Q: What does PBEsol give for NaInSe2 in P-3m1 (remark: without LO-TO splitting)?
A: The highest Γ-point phonon frequency is 212 1/cm.

Task: estimate the HSE06 result for Zn2C in P6_3/mmc (remark: without LO-TO splitting).
Answer: highest Γ-point phonon frequency 456 1/cm